Simulation summary

wolframite-type MgMoO4 in P2/c
functional: PBE0
a: 4.690 Å
b: 5.699 Å
c-axis length: 4.871 Å
angle β between lattice vectors a and c: 90.14 deg